DFT (LDA) predicts that PbZnSSe [P4/mmm, #123] has a volume of 22 A^3/atom.